Calculated properties

With DFT (r2SCAN), we obtain for Ba3PdAu (C2/m) a 450 nm reflectance of 37 %, a 550 nm reflectance of 38 %, a 633 nm reflectance of 37 % and a 650 nm reflectance of 37 %.
With DFT (r2SCAN), we obtain for Zr2Ni9Zn (P4/mmm) a 450 nm reflectance of 62 %, a 550 nm reflectance of 61 %, a 633 nm reflectance of 66 % and a 650 nm reflectance of 66 %.
Calculations on Zr2Pt3CuSi4 (P-4m2) with DFT (r2SCAN) yield a 450 nm reflectance of 46 %, a 550 nm reflectance of 48 %, a 633 nm reflectance of 49 % and a 650 nm reflectance of 49 %.
Calculations on Fe12CoGe3 (Pm-3m) with DFT (r2SCAN) yield a 450 nm reflectance of 55 %, a 550 nm reflectance of 57 %, a 633 nm reflectance of 56 % and a 650 nm reflectance of 55 %.
With DFT (r2SCAN), we obtain for ScPd2In3 (Pmc21) a 450 nm reflectance of 61 %, a 550 nm reflectance of 63 %, a 633 nm reflectance of 65 % and a 650 nm reflectance of 65 %.
With DFT (r2SCAN), we obtain for AgIn6Ga2 (C2/m) a 450 nm reflectance of 85 %, a 550 nm reflectance of 86 %, a 633 nm reflectance of 86 % and a 650 nm reflectance of 86 %.
With DFT (r2SCAN), we obtain for YTa2Si2 (I4/mmm) a 450 nm reflectance of 50 %, a 550 nm reflectance of 51 %, a 633 nm reflectance of 54 % and a 650 nm reflectance of 54 %.
Calculations on ScPt2Zn4 (P4_2/mnm) with DFT (r2SCAN) yield a 450 nm reflectance of 53 %, a 550 nm reflectance of 53 %, a 633 nm reflectance of 61 % and a 650 nm reflectance of 62 %.
Calculations on ordered Sr0.5Ca0.5Pd2In (P-6m2) with DFT (r2SCAN) yield a 450 nm reflectance of 46 %, a 550 nm reflectance of 53 %, a 633 nm reflectance of 56 % and a 650 nm reflectance of 60 %.
With r2SCAN+rVV10, we obtain for Y2ScSb3 (C2/m) a 450 nm reflectance of 40 %, a 550 nm reflectance of 41 %, a 633 nm reflectance of 41 % and a 650 nm reflectance of 42 %.
With DFT (r2SCAN), we obtain for Ca3Au7Si4 (Imm2) a 450 nm reflectance of 53 %, a 550 nm reflectance of 50 %, a 633 nm reflectance of 55 % and a 650 nm reflectance of 56 %.
With r2SCAN+rVV10, we obtain for TlInS (P2_1/m) a 450 nm reflectance of 39 %, a 550 nm reflectance of 46 %, a 633 nm reflectance of 46 % and a 650 nm reflectance of 46 %.